DFT results

r2SCAN with HSE06's shift run on amorphous GeTeSe (atomic ratio Ge:Te:Se = 34:16:50) (remark: a learned potential made the glass; this method failed a lab check: Tauc gap, between like materials) finished: computed Tauc bandgap Eg = 1.09 eV